Calculated properties

polar orthorhombic (space group No. 29) ZrO2 with Si on 6.25% of cation sites and uncompensated V_O on 3.12% of the O sublattice, 0 GPa, Zr30Si2O62 quasirandom supercell, single configuration
functional: HSE06
remark: not checked against measurements
theoretical electronic band gap (counting any defect levels): 2.11 eV

face-centered cubic Al, diffusion of aluminum-site vanadium via aluminum vacancies, path: the lowest for long-range travel
functional: PBEsol
remark: this method missed its lab check
activation energy for migration under hydrostatic strain, volume change -1.5%: 1.926 eV
activation energy for migration under hydrostatic strain, volume change +1.5%: 1.844 eV
activation energy for migration in the most favorable orientation, (111) biaxial strain of -2%: 1.897 eV
activation energy for migration in the most favorable orientation, (111) biaxial strain of +2%: 1.786 eV
minimum hopping barrier among orientations at ε = -1% under uniaxial stress σ ∥ [100]: 1.870 eV
minimum hopping barrier among orientations at ε = +1% under uniaxial stress σ ∥ [100]: 1.815 eV

Σ5 (210)[001] symmetrical tilt grain boundary of CsCl-type NiAl with interstitial boron, areal solute density 5.45 atoms/nm²
functional: PBEsol + Landauer transport
remark: the same calculation in r2SCAN missed its lab check on pure metals' clean boundaries; the solute changed the boundary's structure; may not be converged
solute-induced increase in specific grain boundary resistance: 0.194 fΩ m²
ASR (area-specific resistance): 0.977 fΩ m²
mean electron reflection probability: 50.0 %
Landauer conductance per unit area: 0.5114 ×10¹⁵ S/m²

H-capped silicon (100)-(2×1) surface, one H on each atom of the dimers, reaction Si-H* + Hf(NMe2)4 → Si-Hf(NMe2)3* + HNMe2 (Hf(NMe2)4 = tetrakis(dimethylamido)hafnium) at a full inhibitor layer of butylphosphonic acid (bound by BuPO3H2 + H* → PC4H10O3* + H2; 5.1 per nm²), supercell area of 1.18 nm²
functional: rev-vdW-DF2//r2SCAN+rVV10
remark: not checked against measurements; a surface atom is drawn up, over an unknown barrier; from a constrained structure, not a true saddle; its electronic state is in doubt; other bonds change too
E_TS − E(separated reactants): 5.53 eV
E_a from the adsorbed state: 6.14 eV

gas-phase dissociative ionization e⁻ + Ru(acac) → Ru + acac⁺ (rearranged) + 2 e⁻, acac: acetylacetonato
functional: r2SCAN-D4//ωB97X-D3(BJ)
remark: not checked against measurements; a ground state's spin is unsure; an atom's spin-orbit lowering may be too small
thermochemical threshold at 0 K: 11.83 eV

(110) superlattice composed of the perovskites SrTiO3 and BaZrO3, repeating sequence of 3 then 1 cation planes, unstressed cell
functional: r2SCAN+rVV10
remark: not checked against measurements
excess energy over a mechanical mixture of 0.75 perovskite SrTiO3 and 0.25 perovskite BaZrO3: 133.7 meV per formula unit

gallium zinc oxide (amorphous, 1 Ga per 5 Zn), Zn atom (neighbours O at 1.91, 1.95 and 1.95 Å; nearest metal Zn at 2.77 Å; 3.96 Å from the defect) at an O vacancy holding one H (charge 0; as H on metal; the missing O was bonded to 4 Zn; nearest metals Zn at 1.8 Å, Zn at 1.8 Å, Zn at 2.2 Å, Zn at 2.7 Å and Zn at 3.3 Å)
functional: r2SCAN
remark: not checked against measurements; a learned potential made the glass; it may ionize in a larger cell; the isotropic part lacks core polarization; this form is never the stable one in HSE06
⁶⁷Zn Fermi contact coupling constant: 177 MHz
smallest-magnitude ⁶⁷Zn A-tensor principal component: 167 MHz
intermediate-magnitude principal component of the zinc-67 hyperfine interaction: 168 MHz
principal ⁶⁷Zn hyperfine coupling constant of largest magnitude: 197 MHz

amorphous SiO2 with 4.1 OH per nm², surface O atom (bonded to 2 Si, and to Al of the adsorbate; 1.0 Å below the adsorbate-free surface's top heavy atom) beside reacted AlHMe2 (split into C2H6Al (on O) and H (on Si)), coverage 0.69 per nm²
functional: r2SCAN on r2SCAN+rVV10 geometries
remark: one small patch, and a learned potential made the glass; the surface is metastable, as it has a lower form; other products may be lower
ground-state q_Bader(O): -1.66 e
q_Bader(O) with the core hole (hole charge included): -0.95 e

a-InGaZnO4 (low density, 5.53 g/cc), O atom (bonded to 2 Ga; 3.32 Å from the defect) at interstitial H (charge -1; as a hydroxyl; nearest metals Zn at 2.4 Å, Zn at 2.6 Å, In at 2.8 Å, Zn at 3.2 Å and In at 3.3 Å)
functional: HSE06 on r2SCAN geometries
remark: such values missed their lab check; a learned potential made the glass; metals trap two of the electrons, and in HSE06 such forms are almost never as stable as charge +1; the sign means little, as η is near 1
¹⁷O NMR quadrupolar coupling parameter C_Q: 5.23 MHz

amorphous Si3N4 surface with 4.3 NH2 nm⁻² and 4.3 NH nm⁻², MoO2Br2 adsorbed, supercell area of 1.16 nm²
functional: r2SCAN+rVV10
remark: one patch of a glass that a learned potential made; the slab has a lower form
adsorption-induced change in cell dipole moment, positive with the positive end outward: -0.67 e Å
ZPE correction to the adsorption energy: 0.06 eV
harmonic-limit adsorption entropy at 250 °C, 1 bar: -194 J/(mol K)

the gas-phase dissociative electron attachment e⁻ + tBuNH2 → NHtBu⁻ + H, parent molecule: tert-butylamine
functional: PBE0-D3(BJ)//ωB97X-D3(BJ)
remark: not checked against measurements
thermochemical threshold at 0 K: 3.50 eV

gaseous TaMe⁻, quartet, anion of: methyltantalum
functional: ωB97X-D3(BJ)
zero-point energy: 0.874 eV
lowest harmonic frequency: 351 1/cm
highest harmonic frequency: 3024 1/cm

gas-phase SiH2(NH2)2 fragmentation yielding SiH2(NH2) and NH2
functional: CCSD(T)//ωB97X-D3(BJ)
remark: not checked against measurements
ΔE_diss(0 K): 4.56 eV

gaseous Mo(OMe), name: methoxomolybdenum
functional: B2GP-PLYP-D3(BJ)//ωB97X-D3(BJ)
remark: not checked against measurements
IE_v: 7.26 eV
AIE: 7.03 eV
vertical electron affinity EA_v: 0.56 eV
adiabatic electron affinity (AEA): 0.62 eV
vertical detachment energy of the anion: 0.64 eV

β-Ga2O3, complex formed by interstitial oxygen and interstitial oxygen, charge +1, spin 1/2, about C1 symmetry, nucleus: Ga with 4 O at 1.79 to 2.03 Å, 2.41 Å from the atom with the most spin
functional: HSE06
remark: this charge is never the stable one
⁶⁹Ga nuclear quadrupole coupling eQV_zz/h: 72.5 MHz
η_EFG: 0.20
N↑ − N↓ in the atom's Voronoi cell: -0.002 electrons
spin-up minus spin-down s occupation in the atom's PAW sphere: -0.001 electrons
p-orbital spin population in the atom's PAW sphere: -0.002 electrons

6-atom rhodium cluster on the (0001) surface of ruthenium, most stable structure located, not reacted with the substrate
functional: r2SCAN+rVV10
remark: this method missed its lab check; a larger cell may hold a lower, longer shape; the program warned about an electronic state
fragmentation energy into adsorbed clusters of 4 and 2 atoms: 1.40 eV

wurtzite AlN [P63mc], C on N's site next to interstitial H, charge -1, spin 1/2, about Cs symmetry, nucleus: Al with 4 N at 1.90 to 1.93 Å and 1 H at 2.10 Å, 2.1 Å from the atom with the most spin, mean of 2 alike
functional: r2SCAN on HSE06 geometries
remark: this charge is never the stable one; the isotropic part lacks core polarization
²⁷Al isotropic hyperfine coupling constant: -11.8 MHz
²⁷Al anisotropic hyperfine constant b (A∥ = a + 2b): 3.25 MHz

the gas-phase reaction SiH3CH3 → SiHCH3 + H2
functional: r2SCAN-D4//PBE0-D3(BJ)
remark: not checked against measurements
enthalpy change for the reaction at 298 K: 250.7 kJ mol⁻¹

wurtzite Al0.67Sc0.33N with In on 2.08% of the cation sites, stress-free, one quasi-random Al31Sc16InN48 cell, single domain
functional: LDA
remark: not checked against measurements
C11: 306 GPa
C12: 158 GPa
C13: 141 GPa
C33: 188 GPa
C44: 99 GPa

gas-phase reaction Mg(dmap)2 + H2O → Mg(OH)(dmap) + Hdmap, dmap: 1-dimethylamino-2-propoxo
functional: PBE0-D3(BJ)
remark: not checked against measurements; the saddle lies below the separated products; the reactants first form a complex; the barrier from the reactants' complex may be much higher
enthalpy of activation at 298 K (one step, relative to separated reactants): -74.7 kJ mol⁻¹
activation entropy at 298 K and 1 bar for a single step, relative to separated reactants: -158 J/(mol K)

gaseous Ni(O2CH), name: (formato)nickel
functional: r2SCAN-D4//ωB97X-D3(BJ)
remark: not checked against measurements; the double hybrid and the other functionals disagree
vertical electron affinity EA_v: 1.08 eV

neutral S atom interacting with a neutral I atom in vacuum, Φ = V/V_C, with V_C the bare-nucleus Coulomb repulsion, lowest electronic state found
functional: scalar-relativistic r2SCAN
remark: not checked against measurements
screening function of the repulsive pair potential at 2 Å: -0.000220
screening function of the repulsive pair potential at 2.2 Å: -0.000444

glassy HfSiO4, reaction Hf-O + H2 → Hf-H + H-O of one molecule with one Hf-O bond, for one 2.24 Å bond chosen as representative, with 6 O around the Hf under attack and 1 Si plus 2 Hf around the leaving O, at 104° and 127° to the bond
functional: r2SCAN+rVV10
remark: a learned potential made the glass
theoretical zone-centre energy gap of the cell prior to the molecule's arrival: 4.76 eV
theoretical supercell band gap at Γ with the unreacted molecule nearby: 4.78 eV

the aqueous cleavage of the Si-O bond of Si(CH3)(OH)2-OSiH3 (a cluster model of a low-k organosilicate) by two HF, 3 further explicit waters, etchant at 1 mol/L, its parts already together, associative path
functional: ωB97M-V/SMD//B3LYP-D4
remark: this method missed its lab check
product complex (PC) electronic energy relative to infinitely separated reactants: -55.9 kJ mol⁻¹

gaseous Zr(OMe)4(py), py: pyridine
functional: PBE0-D3(BJ)
total dipole moment: 4.60 D
HOMO level: -7.00 eV
theoretical energy difference between the LUMO and the HOMO: 5.52 eV
vibrational zero-point energy: 671.9 kJ mol⁻¹
standard molar entropy at 298 K: 643 J/(mol K)
harmonic IR peak position of the most intense band: 1211 1/cm

otherwise H-covered Si(001)-2×1, with its top two layers of Ge, reaction Cl* + H* → HCl(g) (recombinative desorption) with one atom from each of two neighbouring top atoms that aren't dimerised (GeH-Cl and GeH-H), surface supercell of 2.36 nm²
functional: rev-vdW-DF2//r2SCAN+rVV10
remark: not checked against measurements
E_rxn to fully separated products: 0.44 eV

ZB GaAs, vacant gallium site, charge 0, spin 3/2, about C3v symmetry, nucleus: As with 4 Ga at 2.45 to 2.47 Å, 6.9 Å from the atom with the most spin, mean of 6 alike
functional: HSE06
quadrupole coupling constant e²qQ/h of ⁷⁵As: 15.1 MHz
η_EFG: 0.53
N↑ − N↓ in the atom's Voronoi cell: 0.044 electrons
spin-up minus spin-down s occupation in the atom's PAW sphere: 0.001 electrons
p-orbital spin population in the atom's PAW sphere: 0.026 electrons

the gas-phase dissociative electron attachment e⁻ + RuOI → RuI⁻ + O
functional: CCSD(T)//ωB97X-D3(BJ)
remark: not checked against measurements; some of this molecule's thresholds have a large triples correction; a ground state's spin is unsure
thermochemical threshold at 0 K: 3.11 eV

ZrO2 (polar orthorhombic Pca2₁) doped with Sr on 3.12% of the cation sublattice and charge-balanced by vacancies on 1.56% of O sites, (111) film, +3% biaxial strain, one Zr31SrO63 SQS
functional: HSE06 on r2SCAN+rVV10 geometries
remark: not checked against measurements
theoretical electronic band gap (counting any defect levels): 5.13 eV

gas-phase reaction TaF5(CO) → TaF5 + CO
functional: a collision-limit estimate on ωB97M(2)//PBE0-D3(BJ)
remark: not checked against measurements
log10 of the upper limit to the high-pressure-limit rate constant (s⁻¹) at 200 °C: 12.7

N on O's site in a stack of amorphous HfO2 between TiN(001) electrodes, 2.4 Å from the electrode's outer plane at interface 1, at a site bonded to 2 Hf + 1 Ti, 8.6×10¹³ per cm²
functional: PBEsol
remark: one site in one model; includes another atom's leaving its site
electrons donated by the defect to the electrode (Bader): -0.37
Q_Bader(N): -1.63 e

wurtzite BeO [P6_3mc, #186], antimony replacing beryllium, defects of charge +1 at 1×10²⁰ cm⁻³, 300 K, single-mode relaxation time approximation, no scattering by free electrons or holes
functional: PBEsol (partly with r2SCAN force constants) + T-matrix and Boltzmann transport
remark: the same calculation in r2SCAN missed its lab check on dopants that give free carriers; the defect's scattering is probably a little low
upper cutoff frequency for 50% of the cumulative phonon thermal conductivity: 10 THz
phonon MFP at 50% thermal conductivity accumulation: 30 nm